With DD-PBE0 on HSE06 geometries, we obtain for the zinc-carbon pair (Zn_Si–C_i) in Si-I (charge -1, spin 1/2, about C2v symmetry, nucleus: Si with 4 Si at 2.34 to 2.36 Å, 5.2 Å from the atom with the most spin, mean of 4 alike) (remark: a lower, rearranged state exists; the isotropic part lacks core polarization) an isotropic hyperfine interaction with the ²⁹Si nucleus of -17.2 MHz and a ²⁹Si dipolar hyperfine coupling T (A∥ = a_iso + 2T) of -1.31 MHz.